reaction Ru(PhEt)(chd)* → Ru(chd)* + PhEt* on Ru(0001), PhEt: ethylbenzene, chd: 1,3-cyclohexadiene / rev-vdW-DF2 (remark: this method missed its lab check; the path may rise further; only an estimate, as no saddle converged) / activation barrier from the adsorbed reactant 1.44 eV / energy of the transition state relative to the gas-phase reactant -0.51 eV
decomposition of surface-bound CH$_{3}$NHC to surface-bound CH$_{3}$NC and hydrogen adatom on Rh(111) / rev-vdW-DF2 (remark: this method missed its lab check) / activation barrier from the adsorbed reactant 1.29 eV
elementary step cyclo[CH(SiH$_{2}$)CHCHCHCH]* → C5H5* + SiH$_{2}$* on C49-TiSi$_{2}$(021) (Si termination, cell axes a < c < b) / rev-vdW-DF2 (remark: this method missed its lab check) / activation barrier from the adsorbed reactant 0.65 eV
decomposition of surface-bound CHC(O)O to surface-bound CC(O)O and hydrogen adatom on Mo(321) / r2SCAN+rVV10//rev-vdW-DF2 (remark: the same calculation in rev-vdW-DF2 missed its lab check) / activation barrier from the adsorbed reactant 0.45 eV
decomposition of surface-bound CO$_{2}$ to surface-bound CO and oxygen adatom on Ir(111) / rev-vdW-DF2 (remark: this method missed its lab check) / activation barrier from the adsorbed reactant 0.49 eV / energy of the transition state relative to the gas-phase reactant 0.32 eV
the reaction Ni(CH3CH(CH2)NCHCHNCH(CH3)CH3)(iPr-dad)* → Ni(iPr-dad)* + CH3CH(CH2)NCHCHNCH(CH3)CH3* on Ni-terminated δ-Ni2Si(100) (axes b < a < c), iPr-dad: 1,4-diisopropyl-1,4-diazabutadiene / optB88-vdW//rev-vdW-DF2 (remark: the same calculation in rev-vdW-DF2 missed its lab check; the barrier may be too low, as DFT didn't follow the whole path) / activation barrier from the adsorbed reactant 0.32 eV
decomposition of adsorbed CCCCC to adsorbed CCC and adsorbed C2 on Al/Sc-terminated Al$_{3}$Sc(111) / rev-vdW-DF2 (remark: this method missed its lab check; the surface itself rearranges) / activation barrier from the adsorbed reactant 1.28 eV
the reaction Rh(C2H5)(PF3)2* → Rh(C2H4)(PF3)2* + H* on Al/Rh-terminated RhAl(110) / rev-vdW-DF2 (remark: this method missed its lab check) / activation barrier from the adsorbed reactant 0.75 eV
decomposition of surface-bound SiH$_{3}$CH$_{3}$ to surface-bound SiH$_{2}$CH$_{3}$ and hydrogen adatom on Cu(111) / r2SCAN+rVV10//rev-vdW-DF2 (remark: the same calculation in rev-vdW-DF2 missed its lab check) / activation barrier from the adsorbed reactant 0.04 eV / energy of the transition state relative to the gas-phase reactant -0.71 eV
MoO$_{2}$I$_{2}$* → MoO$_{2}$I* + I* on the Si-terminated Mo$_{3}$Si(110) surface / optB88-vdW//rev-vdW-DF2 (remark: the same calculation in rev-vdW-DF2 missed its lab check; it probably has a faster way to split) / activation barrier from the adsorbed reactant 0.53 eV / energy of the transition state relative to the gas-phase reactant -3.33 eV
decomposition of surface-bound CH$_{3}$CH$_{2}$CH$_{2}$CH to surface-bound CH$_{3}$CH$_{2}$CH$_{2}$C and hydrogen adatom on Co(0001) / r2SCAN+rVV10//rev-vdW-DF2 (remark: the same calculation in rev-vdW-DF2 missed its lab check) / activation barrier from the adsorbed reactant 0.22 eV